DFT results

DFT (LDA) gives tetragonal ordered Hg0.8Mg0.2Se0.2Te0.8 (I-4, No. 82) (-0.75% uniaxial strain parallel to [110]) a V/N of 32.5 Å³ per atom.

DFT (LDA) predicts that BeCd2HgTe4 (Pmm2) (remark: doubtful; without LO-TO splitting) has a highest-frequency Γ mode without LO–TO splitting of 460 cm-1.

PBE+D3(BJ) gives rhombohedral ordered InP0.25As0.75 (R3m, No. 160) (+4.5% (0001) biaxial strain) a V/N of 30.1 Å³ per atom.

HSE03 predicts that tetragonal KLiTe (P4/nmm, No. 129) (+2% (001) biaxial strain) has a theoretical direct gap Eg,dir of 2.974 eV.